Computed values

compound  space group  case  theory  remark  result
trigonal ZnCd2Se3  #156  keeping the Cd2ZnS3 lattice  Stillinger-Weber (force field)  -  elastic tensor component C44 36.63 GPa; Voigt-Reuss-Hill Poisson ratio ν_VRH 0.316; longitudinal sound velocity vl (polycrystalline) 4.528 km s⁻¹; polycrystalline shear wave velocity 2.347 km s⁻¹; Debye temperature derived from elastic moduli 275.1 K
tetragonal MnLi2Cl4  #121  -  LDA  -  elastic tensor component C44 9.72 GPa; maximum atom-resolved spin moment 4.160 μ_B; magnetocrystalline anisotropy energy (positive for an easy axis) -0.002 meV/atom; E_MCA/V (easy axis positive) -0.012 MJ/m³; local orbital moment on the most magnetic species 0.006 μ_B; Voigt-Reuss-Hill Poisson ratio ν_VRH 0.353
tetragonal TlZn2Y2  #127  -  PET-OMAD-S (machine-learned potential)  -  elastic tensor component C44 48.98 GPa; Voigt-Reuss-Hill Poisson ratio ν_VRH 0.262; longitudinal sound velocity vl (polycrystalline) 3.800 km s⁻¹; polycrystalline shear wave velocity 2.159 km s⁻¹; Debye temperature derived from elastic moduli 254.5 K
hexagonal Zn3Ga2RuLu3  #189  keeping the Sc3RuGa2Zn3 lattice  PET-OMat-S (machine-learned potential)  -  elastic tensor component C44 61.20 GPa; Voigt-Reuss-Hill Poisson ratio ν_VRH 0.352; longitudinal sound velocity vl (polycrystalline) 3.985 km s⁻¹; polycrystalline shear wave velocity 1.903 km s⁻¹; Debye temperature derived from elastic moduli 244.8 K
rhombohedral manganese silicon nitride  #166  -  SevenNet-l3i5 (machine-learned potential)  not the ground state; doubtful: it relaxed to a cell whose proportions differ from the given one's by over 8%  elastic tensor component C44 45.01 GPa; maximum zone-centre phonon frequency ω_max of the modelled cell 1141 cm⁻¹; Voigt-Reuss-Hill Poisson ratio ν_VRH 0.336; longitudinal sound velocity vl (polycrystalline) 7.397 km s⁻¹; polycrystalline shear wave velocity 3.674 km s⁻¹; Debye temperature derived from elastic moduli 550.0 K
URuIn5  P4/mmm  -  MACE-MPA-0 (machine-learned potential)  not the ground state  elastic tensor component C44 56.91 GPa; Voigt-Reuss-Hill Poisson ratio ν_VRH 0.269; longitudinal sound velocity vl (polycrystalline) 3.966 km s⁻¹; polycrystalline shear wave velocity 2.230 km s⁻¹; Debye temperature derived from elastic moduli 258.6 K
trigonal Cu2TeSe6  #162  -  r2SCAN  -  elastic tensor component C44 20.10 GPa; Voigt-Reuss-Hill Poisson ratio ν_VRH 0.359; longitudinal sound velocity vl (polycrystalline) 3.998 km s⁻¹; polycrystalline shear wave velocity 1.873 km s⁻¹; Debye temperature derived from elastic moduli 228.3 K
tetragonal SnNiCo2  #123  -  GAM  doubtful  elastic tensor component C44 118.2 GPa; Voigt-Reuss-Hill Poisson ratio ν_VRH 0.325; longitudinal sound velocity vl (polycrystalline) 4.732 km s⁻¹; polycrystalline shear wave velocity 2.408 km s⁻¹; Debye temperature derived from elastic moduli 339.4 K
trigonal Al3Ga3N4As2  #156  -  MACE-MPA-0 (machine-learned potential)  -  elastic tensor component C44 45.51 GPa; Voigt-Reuss-Hill Poisson ratio ν_VRH 0.313; longitudinal sound velocity vl (polycrystalline) 6.132 km s⁻¹; polycrystalline shear wave velocity 3.196 km s⁻¹; Debye temperature derived from elastic moduli 439.4 K
tetragonal PbSnBe2P4  #82  -  PET-OMAD-S (machine-learned potential)  -  elastic tensor component C44 52.64 GPa; Voigt-Reuss-Hill Poisson ratio ν_VRH 0.262; longitudinal sound velocity vl (polycrystalline) 5.082 km s⁻¹; polycrystalline shear wave velocity 2.888 km s⁻¹; Debye temperature derived from elastic moduli 352.4 K
Rh3Pt2Ni  P3m1  -  SevenNet-l3i5 (machine-learned potential)  not the ground state  elastic tensor component C44 55.25 GPa; Voigt-Reuss-Hill Poisson ratio ν_VRH 0.377; longitudinal sound velocity vl (polycrystalline) 4.721 km s⁻¹; polycrystalline shear wave velocity 2.097 km s⁻¹; Debye temperature derived from elastic moduli 290.7 K
FeAu9Cu2  P4/mmm  -  PET-OMat-S (machine-learned potential)  -  elastic tensor component C44 28.84 GPa; Voigt-Reuss-Hill Poisson ratio ν_VRH 0.429; longitudinal sound velocity vl (polycrystalline) 3.175 km s⁻¹; polycrystalline shear wave velocity 1.122 km s⁻¹; Debye temperature derived from elastic moduli 148.8 K
tetragonal CuPd4CoW2  #123  -  SevenNet-0 (machine-learned potential)  -  elastic tensor component C44 74.85 GPa; Voigt-Reuss-Hill Poisson ratio ν_VRH 0.365
La2Y3ScSe9  P3m1  -  SevenNet-0+D3(BJ) (machine-learned potential)  -  elastic tensor component C44 37.92 GPa; Voigt-Reuss-Hill Poisson ratio ν_VRH 0.376; longitudinal sound velocity vl (polycrystalline) 3.603 km s⁻¹; polycrystalline shear wave velocity 1.604 km s⁻¹; Debye temperature derived from elastic moduli 181.6 K
trigonal MnSrSO6  #149  -  SevenNet-l3i5 (machine-learned potential)  -  elastic tensor component C44 35.72 GPa; Voigt-Reuss-Hill Poisson ratio ν_VRH 0.299; longitudinal sound velocity vl (polycrystalline) 6.329 km s⁻¹; polycrystalline shear wave velocity 3.388 km s⁻¹; Debye temperature derived from elastic moduli 487.4 K
trigonal Sn4Ge2STe5  #156  -  MACE-MPA-0 (machine-learned potential)  -  elastic tensor component C44 3.97 GPa; Voigt-Reuss-Hill Poisson ratio ν_VRH 0.349; longitudinal sound velocity vl (polycrystalline) 2.352 km s⁻¹; polycrystalline shear wave velocity 1.133 km s⁻¹; Debye temperature derived from elastic moduli 121.6 K